## In2 O1 Sc6 (Fm-3m)
DFT-PBEsol results
near-Fermi-level density of states (DOS, window half-width ≈ 0.2 eV): 1.025 states/eV per atom
Hill shear modulus: 46.56 GPa
Hill Young's modulus E_H: 117.6 GPa
second-order elastic constant C11: 127.1 GPa
second-order elastic constant C12: 60.32 GPa
second-order elastic constant C44: 58.18 GPa

## Hf1 Se4 Te1 (P2/m), nanosheet, 3 layers
rVV10 results
electron affinity (EA): 4.87 eV

## PdPtCu2O4 (P2/m)
RPA@r2SCAN results
enthalpy of mixing ΔH_mix from the R-3m end members PtCuO2 and PdCuO2: -7.815 meV/atom

## Al1 Pd5 Sc2 (Pbam), neutral interstitial N, 32-atom cell, from the pure elements
PET-MAD-S 1.6 (machine-learned potential) results
formation enthalpy: 0.46 eV

## Ca5 Mg4 Y1 (P4/mmm), neutral Y vacancy, 40-atom cell, from the pure elements
SevenNet-l3i5 (machine-learned potential) results
formation enthalpy: 0.32 eV

## F6 Mn2 Sr1 (C2/m), (010) surface plane, 8.1 Å film
DFT-r2SCAN results
remark: not the ground state
electron affinity (EA): 2.00 eV

## O5 Si1 Zn2 (Cm)
DFT-HSE06 results
calculated width of the largest electronic gap close to E_F: 4.160 eV
calculated energy gap between occupied and unoccupied states: 4.160 eV

## SrCO3 (strontium carbonate) (Ama2), (110) surface plane, 8.0 Å film
HISS results
remark: doubtful: it includes the strain energy of another functional's geometry
specific surface energy: 0.47 J m-2

## 1T'-molybdenum(IV) telluride, nanosheet, 1 layer
r2SCAN+D3(BJ) results
remark: doubtful: the average over energy may be far from the value at the Fermi level itself, and can even change the other way
near-Fermi-level density of states (DOS, window half-width ≈ 0.2 eV): 0.171 states/eV per atom

## Al2 Cu1 Ir2 Ni1 Zr2 (P-4m2), neutral Ir-on-Al antisite, 32-atom cell
r2SCAN+rVV10 results
near-Fermi-level density of states (DOS, window half-width ≈ 0.4 eV): 0.549 states/eV per atom

## Al1 Co1 Nb1 Ni1 (F-43m)
DFT-r2SCAN results
magnetization M: 0.42 Bohr magnetons per atom

## Mg3La2Zn3 (R3m), Ni substituting for Zn (site 1 of 3), 1 in 12
DFT-PBEsol results
remark: doubtful
substitution energy: 0.36 eV

## B20 CoSi (P213), V substituting for Co, 1 in 16
DFT (LDA) results
remark: doubtful: the moment doesn't fit the electron count, so bands are partly filled on this k-mesh
total magnetic moment per cell: 1.733 μB
maximum local spin moment: 0.656 μB

## Ag9 Al1 Zn2 (P4/mmm), neutral Zn-on-Ag antisite (site 2 of 4), 24-atom cell
vdW-DF3-opt2 results
near-Fermi-level density of states (DOS, window half-width ≈ 0.4 eV): 0.314 states/eV per atom

## MgSc6Ir5 (Immm), (001) surface, 13.7 Å film
DFT-r2SCAN results
specific surface energy: 1.85 J m-2

## Mn1 P1 Pd1 (P4/nmm), (100) surface plane, 5.4 Å film
DFT-HSE06 results
WF: 4.39 eV